{"formula": "RuO4 adsorbed on Si(111)-(1×1)-H with monolayer H termination of the top Si atoms", "case": "molecular adsorption, coverage 0.87 nm⁻²", "xc": "rev-vdW-DF2//r2SCAN+rVV10", "remark": "not checked against measurements; at best metastable, as a reacted form is lower in r2SCAN+rVV10; a bond of the surface opens", "energy of adsorption, negative when adsorption is favorable [eV]": -2.25}
{"formula": "MgO", "sg": "Fm-3m", "case": "interstitial Mn", "xc": "r²SCAN", "minimum Mn–O interatomic distance in charge state +3 [Å]": 1.86, "minimum Mn–O interatomic distance in charge state +1 [Å]": 1.84, "minimum Mn–O interatomic distance in charge state 0 [Å]": 1.84}